Computed values

Calculations on lanthanum-site carbon (C_{La}) in rhombohedral perovskite LaAlO3 with DD-RSH-CAM yield a C–O nearest-neighbour bond length for charge -3 of 1.60 Å and an off-center displacement of C (charge state -3) of 1.30 Å. With HSE06, we obtain for interstitial C in Zn2SnO4 (space group P4122) a C–O nearest-neighbour bond length for charge +4 of 1.28 Å, a C–O nearest-neighbour bond length for charge +2 of 1.28 Å and a C–O nearest-neighbour bond length for charge 0 of 1.24 Å.